Computed values

Calculations on ordered Ba0.8Sr0.2HfO3 (R-3m) with r2SCAN meta-GGA yield a net magnetic moment of 0.00 μB per atom.
With r²SCAN+U, we obtain for CuTi2O2(PO4)2 (P21/c) (remark: the magnetic order is undecided) a net magnetic moment of 0.07 μB per atom.
Calculations on LiSiBO4 (I-4) with HSE06 hybrid DFT yield a net magnetic moment of 0.00 μB per atom.
With r2SCAN meta-GGA, we obtain for Ho3Cu4Sn4 (C2/m) (remark: 4f moments left out) a net magnetic moment of 0.00 μB per atom.
With r2SCAN meta-GGA, we obtain for CaPt2Ge2 (P4/nmm) a net magnetic moment of 0.00 μB per atom.
With r2SCAN meta-GGA, we obtain for TiIn3 (I4/mmm) a net magnetic moment of 0.00 μB per atom.
With r2SCAN meta-GGA, we obtain for BiSc3Te2 (Immm) a net magnetic moment of 0.00 μB per atom.
Calculations on Ca11Cd4In9 (Cmmm) with r2SCAN meta-GGA yield a net magnetic moment of 0.00 μB per atom.